How well do first-principles methods describe Mo3C2 (P63/mmc)?

Lattice constant a: calculated: DFT (r2SCAN) 3.095 Å | measured: 3.01 Å (hP10); 3.02 Å (η (hexagonal), quenched from melt, 40 at.% total C, X-ray diffraction); 3 Å (η (hexagonal), annealed at 2000 C, 40 at.% total C, X-ray diffraction)
Band gap: calculated: DFT (r2SCAN) 0.00 eV; LAK 0.00 eV; SCAN 0.00 eV; DFT (PBEsol) 0.00 eV; DFT-LDA 0.00 eV; AM05 0.00 eV | measured: 0 eV (complex hexagonal, a metal, no gap)
Lattice constant c: calculated: DFT (r2SCAN) 14.69 Å | measured: 14.55 Å (η (hexagonal), annealed at 2000 C, 40 at.% total C, X-ray diffraction)